r2SCAN predicts that an In atom (bonded to 5 O; 2.55 Å from the defect) at interstitial H (charge +1; as a hydroxyl; nearest metals Zn at 2.5 Å, In at 2.6 Å, Ga at 2.6 Å, Zn at 2.6 Å and Zn at 2.8 Å) in amorphous InGaZnO4 of low density (4.75 g/cm³) (remark: not checked against measurements; a learned potential made the glass; includes a lasting rearrangement of the glass; without the cell's charged background, about 0.2 eV higher per unit of positive charge; with the core hole its sign may differ) has an In 1s BE shift (initial state only) vs. mean In BE of the defect-free film of 0.10 eV and a ΔEB(In 1s, initial state) with respect to the same site in the defect-free cell of 0.03 eV.